Simulation summary

Task: estimate the MACE-MPA-0 (machine-learned potential) result for AgCu3O4 (Pmmm).
Answer: bulk modulus 119 GPa

Task: estimate the DFT (PBEsol) result for Zn6NbTa (P4/mmm).
Answer: bulk modulus 144 GPa

Q: What does DFT (PBEsol) give for MgNa2Cl2Br2 (Cmmm)?
A: The bulk modulus is 18 GPa.

Q: What does PET-MAD-S 1.6 (machine-learned potential) give for AlRu4Nb3 (R-3m)?
A: The bulk modulus is 193 GPa.

Q: What does PET-MAD-S 1.6 (machine-learned potential) give for La3BaTe4 (Cmmm)?
A: The bulk modulus is 48 GPa.

Task: estimate the SevenNet-l3i5 (machine-learned potential) result for NbZrHfSb (I4/mmm).
Answer: bulk modulus 114 GPa

Task: estimate the MACE-MPA-0 (machine-learned potential) result for Cr4W (I4/m).
Answer: bulk modulus 259 GPa

Task: estimate the SevenNet-l3i5 (machine-learned potential) result for AuCuPt2Mn4 (C222).
Answer: bulk modulus 93 GPa

Q: What does DFT (PBEsol) give for CsCl-type LaIn (Pm-3m)?
A: The bulk modulus is 54 GPa.

Q: What does hybrid DFT (HSE06) give for Ta4Ir (I4/m)?
A: The bulk modulus is 243 GPa.

Q: What does SevenNet-0 (machine-learned potential) give for Bi2ZnNi9 (P4/mmm) (on the lattice of Ni9ZnSb2)?
A: The bulk modulus is 192 GPa.

Task: estimate the DFT (r2SCAN) result for Si3CS8 (C2).
Answer: bulk modulus 27 GPa

Q: What does PET-MAD-S 1.6 (machine-learned potential) give for Al3In2P4Sb (Cm)?
A: The bulk modulus is 67 GPa.

Q: What does DFT (r2SCAN) give for AlRhTa4 (I422)?
A: The bulk modulus is 210 GPa.

Q: What does BEEF-vdW give for Pd5Hf3 (P4/mmm)?
A: The bulk modulus is 151 GPa.

Task: estimate the DFT-LDA result for PdRb2O2 (Immm).
Answer: bulk modulus 70 GPa

Q: What does DFT (r2SCAN) give for Ag4SrGe3 (P4/mmm) (on the lattice of SrZn4Ge3)?
A: The bulk modulus is 107 GPa.

Q: What does DFT-LDA give for InCs2Br5 (P4/mmm)?
A: The bulk modulus is 16 GPa.

Task: estimate the DFT (PBEsol) result for NbHfBaNaO6 (F-43m).
Answer: bulk modulus 182 GPa

Q: What does DFT (PBEsol) give for Cu2AuIn (P4/mmm)?
A: The bulk modulus is 137 GPa.

Task: estimate the PET-MAD-S 1.6 (machine-learned potential) result for Al4PtIr3 (P2/m).
Answer: bulk modulus 191 GPa

Q: What does SevenNet-0+D3(BJ) (machine-learned potential) give for Hf3ZrO8 (Cc)?
A: The bulk modulus is 192 GPa.

Q: What does DFT (PBEsol) give for CuCoRuTa (Pmmm)?
A: The bulk modulus is 251 GPa.

Q: What does PET-MAD-S 1.6+D3(BJ) (machine-learned potential) give for LiKCsSb (P2_1/m)?
A: The bulk modulus is 14 GPa.